Simulation summary

Cl-terminated Si(100)-(2×1) (one Cl per dimer atom), etch step (*Si)2(*SiCl)SiCl + HF(g) → (*Si)2SiClF + *SiHCl (HF breaking the Si-Si dimer bond), 1.18 nm² supercell
functional: r2SCAN+rVV10
remark: this method missed its lab check on barriers
intrinsic activation barrier (referenced to the adsorbed reactants): 1.65 eV
transition-state energy minus the sum of the isolated reactant energies: 1.48 eV
backward barrier: 2.09 eV

amorphous InGaZnO4 (a-InGaZnO4), In atom (bonded to 5 O; to 6 O without the defect; 2.29 Å from the defect) at an O vacancy (charge +2; the missing O was bonded to 2 In and 2 Zn; nearest metals Zn at 2.2 Å, In at 2.3 Å, In at 2.4 Å, Zn at 2.5 Å and Zn at 3.4 Å)
functional: HSE06 on r2SCAN geometries
remark: such values missed their lab check, which had only other elements; a learned potential made the glass
C_Q(¹¹⁵In): -226 MHz

polar orthorhombic (Pca21) Hf0.5Zr0.5O2 with Sc on 6.25% of the cation sites and compensating vacancies on 1.56% of the O sites, (111) film at -2% biaxial strain, one quasi-random Hf15Zr15Sc2O63 cell
functional: r2SCAN+rVV10
mean BEC of Sc: 3.93 e
mean BEC of Hf: 5.21 e
mean BEC of Zr: 5.31 e
mean BEC of O: -2.63 e

reaction Ir(hfac)* + O* → Ir(CF3C(O)CC(CF3)O)* + OH* on Ir(111), hfac: hexafluoroacetylacetonate
functional: rev-vdW-DF2
remark: this method puts whole depositions too far uphill
ΔrE for separately adsorbed species: 0.25 eV

W in Im-3m, free-standing 0.61 nm diameter [111] nanowire, 5 atoms per repeat, 300 K, current along the wire
functional: r2SCAN
remark: not checked against measurements; another spin state competes
ballistic quantum conductance at ΔEF = -0.2 eV: 6.17 G₀
ballistic quantum conductance at ΔEF = -0.1 eV: 6.91 G₀
ballistic quantum conductance at ΔEF = +0.1 eV: 6.01 G₀
ballistic quantum conductance at ΔEF = +0.2 eV: 5.95 G₀

wurtzite Al0.67Sc0.33N with 4.17% Zn and 4.17% Ti on the cation sublattice, zero stress, one Al28Sc16Ti2Zn2N48 special quasirandom structure (SQS)
functional: r2SCAN+rVV10
remark: this method missed its lab check
thickness-extensional coupling factor squared, k_t²: 23.1 %

Al3Sc in Pm-3m, Ag on Al's site
functional: r2SCAN
Ω_rel (supercell size: 216 sites): 2.3 Å^3
d_min(defect–Al): 2.87 angstrom
Bader charge on the Ag point-defect atom: -1.28 e

Y2Rh3Sn5 in Cmc21, r2SCAN structure, axes a < c < b
functional: LAK
specific Sharvin conductance, (001) plane: 0.219 ×10¹⁵ S/m²
specific Sharvin conductance, (100) plane: 0.524 ×10¹⁵ S/m²
specific Sharvin conductance, (010) plane: 0.126 ×10¹⁵ S/m²
specific Sharvin conductance, (110) plane: 0.517 ×10¹⁵ S/m²
specific Sharvin conductance, (101) plane: 0.473 ×10¹⁵ S/m²
specific Sharvin conductance, (011) plane: 0.216 ×10¹⁵ S/m²

amorphous SiO2 surface bearing 4.1 OH groups per nm², hexafluoroacetylacetone (enol) adsorbed, A = 1.45 nm², P = 10 Pa
functional: transition-state theory on optB88-vdW//r2SCAN+rVV10
remark: not checked against measurements; one patch of a glass that a learned potential made; the slab has a lower form
log10 of the equilibrium fractional coverage by the intact molecule at 250 °C, ignoring reactions: -4.8

In-Ga-Zn oxide (amorphous, 3:1:1 metal atomic ratio), In atom (bonded to 6 O; 3.70 Å from the defect) at an O vacancy (charge +2; the missing O was bonded to 2 In, 1 Ga and 1 Zn; nearest metals Zn at 2.1 Å, In at 2.5 Å, In at 2.5 Å, Ga at 2.7 Å and In at 3.5 Å)
functional: HSE06 on r2SCAN geometries
remark: such values missed their lab check, which had only other elements; a learned potential made the glass; includes a lasting rearrangement of the glass
C_Q(¹¹⁵In): -169 MHz

Br⁻ production by DEA to gas-phase ZrClBr2 with ZrClBr as the neutral fragment
functional: ωB97M-V//ωB97X-D3(BJ)
remark: not checked against measurements
thermodynamic energy threshold E_thr at 0 K: 1.27 eV

gas-phase reaction Sb(OtBu)3 → Sb(OH)(OtBu)2 + Me2C=CH2
functional: PBE0-D3(BJ)
remark: not checked against measurements
ΔH_rxn at 298 K: 63.3 kJ mol⁻¹
entropy of reaction, ΔS_rxn (T = 298 K, P = 1 bar): 198 J/(mol K)

MeOH adsorbate on a clean GaN(10-10) surface, not dissociated, surface concentration 1.01E14 cm-2
functional: r2SCAN+rVV10
remark: at best metastable, as a reacted form is lower in r2SCAN+rVV10
Bader net charge on the adsorbed molecule or its fragments: 0.04 e
change in vacuum level on adsorption: -0.90 eV

amorphous Ta2O5 surface bearing 4.7 OH groups per nm², reaction AcOH* → AcOH at a full inhibitor layer of acetic acid (bound by AcOH + OH* → C2H3O2* + H2O; 3.9 per nm²), 1.27 nm² surface unit cell
functional: HSE06-D3(BJ)//r2SCAN+rVV10
remark: r2SCAN+rVV10 missed its lab check on layers' densities and losses; an unconfirmed saddle; one patch of a glass that a learned potential made; the saddle may be that of another motion; the slab has a lower form
Ea: 0.94 eV

O–Tl pair (neutral atoms, isolated), ΔE = E_pair − ΣE_atom, lowest electronic state identified
functional: scalar-relativistic r2SCAN
remark: not checked against measurements
interaction energy at a separation of 0.2 Å: 10153.9 eV
interaction energy at a separation of 0.25 Å: 6306.9 eV
interaction energy at a separation of 0.3 Å: 4079.2 eV
interaction energy at a separation of 0.35 Å: 2746.0 eV
interaction energy at a separation of 0.4 Å: 1922.4 eV
interaction energy at a separation of 0.45 Å: 1384.8 eV

substitutional tantalum at the Hf site in the 180° polarization domain wall lying on (010) in Pca2_1 HfO2, DW type: locally Pbca with tetragonal pattern inverted and no polar-layer offset, charge: +1, defect position in nonpolar parent cell: (0, 0, 0), DW area per defect: 53 Å², DW motion: O through the cation plane
functional: LDA on r2SCAN+rVV10 geometries
remark: not checked against measurements; uncorrected for its images' field, which can attract the wall
activation energy of the single wall step that crosses the defect, taken in the easier direction: 0.946 eV
harder-direction activation barrier for a domain-wall step across the defect: 0.963 eV
overall barrier to wall passage through the defect, lower-barrier direction: 0.977 eV
largest overall uphill energy for the domain wall to get past the defect, harder of the two directions: 0.977 eV

gaseous MoEt⁻, quintet, anion of: ethylmolybdenum
functional: B2GP-PLYP-D3(BJ)//ωB97X-D3(BJ)
remark: the singlet is spin-contaminated, so the true gap may differ much; spin-contaminated
singlet energy relative to the quintet (without ZPE): 0.46 eV

gas-phase ion-pair formation e⁻ + AlH2(NMe2) → AlH2⁺ + NMe2⁻ + e⁻
functional: PBE0-D3(BJ)//ωB97X-D3(BJ)
remark: not checked against measurements
thermodynamic energy threshold E_thr at 0 K: 10.66 eV

bare Mo(110), HfCl4 adsorbed on a full inhibitor layer of ethanol (bound by EtOH → C2H5O* + ½ H2; 5.9 per nm²), 1.54 nm² cell
functional: transition-state theory on optB88-vdW//r2SCAN+rVV10
remark: not checked against measurements; with estimated vibrations
log10 of the first-order rate constant for molecular desorption in s⁻¹ at 150 °C: 10.8
log10 of the first-order rate constant for molecular desorption in s⁻¹ at 250 °C: 11.9
log10 of the first-order rate constant for molecular desorption in s⁻¹ at 350 °C: 12.6

Cl–Au pair (neutral atoms, isolated), collision: head-on, energy: CM frame, electronic state: lowest found
functional: scalar-relativistic Hartree-Fock
remark: not checked against measurements
r_min at 1000 eV: 0.610 angstrom
r_min at 3000 eV: 0.4283 angstrom

amorphous In-Ga-O with In:Ga = 1:2, O atom (bonded to 1 In and 2 Ga; 3.16 Å from the defect) at an O vacancy holding one H (charge +1; as H on metal; the missing O was bonded to 1 In and 3 Ga; nearest metals Ga at 2.1 Å, Ga at 2.1 Å, In at 2.2 Å, Ga at 2.4 Å and Ga at 3.2 Å)
functional: r2SCAN
remark: such values missed their lab check; a learned potential made the glass
electric quadrupole coupling constant C_Q of the O-17 nucleus: 4.94 MHz
η (EFG): 0.47

EtOH adsorbed on amorphous HfO2 with 6.7 F per nm², not dissociated, surface concentration 0.84E14 cm-2
functional: r2SCAN+rVV10
remark: not checked against measurements; one small patch, and a learned potential made the glass; the surface is metastable, as it has a lower form; a bond of the surface opens
ΔE_ads (negative means binding): -1.61 eV

the gas-phase reaction Y(dmamp)3 → Y(dmamp)2 + dmamp, dmamp: 1-dimethylamino-2-methyl-2-propoxo
functional: a collision-limit estimate on PBE0-D3(BJ)
remark: not checked against measurements; the functionals disagree widely
upper-limit estimate of log10(k∞ / s⁻¹) at T = 200 °C: -33.4
upper-limit estimate of log10(k∞ / s⁻¹) at T = 300 °C: -23.8
upper-limit estimate of log10(k∞ / s⁻¹) at T = 400 °C: -17.0

an O vacancy holding two H in amorphous In-Ga-Zn oxide (In:Ga:Zn = 2:3:1), mean over sites
functional: HISS
remark: a learned potential made the glass; not checked against measurements
energy of reaction per H for incorporation of H from H2 gas into the vacancy, q = 0 before and 0 after filling, EF at CBM (negative = exothermic): 0.15 eV
energy of reaction per H for incorporation of H from H2 gas into the vacancy, q = +2 before and 0 after filling, EF at CBM (negative = exothermic): -0.34 eV

gaseous RuH, name: ruthenium monohydride
functional: PBE0-D3(BJ)//ωB97X-D3(BJ)
remark: not checked against measurements
vertical EA: 0.59 eV
adiabatic EA: 0.60 eV
vertical electron detachment energy of the anion: 0.59 eV

NiSi(111) surface reaction SiCl2N(C(CH3)(NCH(CH3)2))(CH(CH3)2) → iPr-amd + SiCl2 (Ni/Si termination, all species adsorbed), iPr-amd: N,N'-diisopropylacetamidinate
functional: RPBE//rev-vdW-DF2
intrinsic activation energy of the surface step, from the adsorbed reactant: 1.17 eV

the gas-phase reaction CH3N(CH3)CH2CH2NCH2 → CH3N(CH2)CH3 + CH2NCH2
functional: ωB97M(2)//PBE0-D3(BJ)
remark: not checked against measurements
ΔrH(298 K): 291.6 kJ mol⁻¹

LuNi2 Laves phase, DFT-r2SCAN optimised crystal structure
functional: r2SCAN
ρ₀ × λ, isotropic constant electron mean free path: 15.4 ×10⁻¹⁶ Ω m²

gas-phase ion-pair formation e⁻ + SiMe(OMe)3 → SiMe(OMe)2⁺ + OCH3⁻ + e⁻
functional: CCSD(T)//ωB97X-D3(BJ)
remark: not checked against measurements
thermodynamic energy threshold E_thr at 0 K: 9.72 eV

F in place of one Si atom in the top plane of the Si/Ti-terminated Ti5Si3(0001) surface, F relaxes off the site
functional: BEEF-vdW on rescaled rev-vdW-DF2 geometries
remark: the same calculation in rev-vdW-DF2 missed its lab check on pure metals; metastable, as the impurity lies over 1 eV lower away from the site; reference state: run without spin, though it may be magnetic
segregation energy relative to the equivalent site 5.1 Å below the surface (negative if this site is favored): -2.32 eV

Al3Li in Pm-3m, Al-rich by 0.2 at.%
functional: PBEsol + transition-state theory with r2SCAN vibrations
remark: the same calculation in r2SCAN missed its lab check on diffusion in compounds; a lower path may exist
Ea of the net-transport (non-tracer) diffusivity of Li at 300 °C: 1.85 eV
log₁₀ of the Li diffusivity for net mass transport (not the tracer diffusivity) in cm²/s at 100 °C: -24.4
log₁₀ of the Li diffusivity for net mass transport (not the tracer diffusivity) in cm²/s at 300 °C: -16.1
log₁₀ of the Li diffusivity for net mass transport (not the tracer diffusivity) in cm²/s at 400 °C: -13.7

cleavage of the Si–O bond by H2SO4 in water for the Si(OSiH3)2(OH)-OSiH3 cluster model of SiO2, with 3 extra water molecules treated explicitly, 1 mol L⁻¹ preassembled etchant, via an associative pathway
functional: r2SCAN-D4/SMD//B3LYP-D4
remark: this method missed its lab check
Gibbs free energy barrier at 25 °C (largest rise from the reactants or any preceding minimum): 70.1 kJ mol⁻¹
log10 of the pseudo-first-order Eyring rate constant per bond in s⁻¹ at 25 °C and 1 mol/L preassociated etchant: 0.5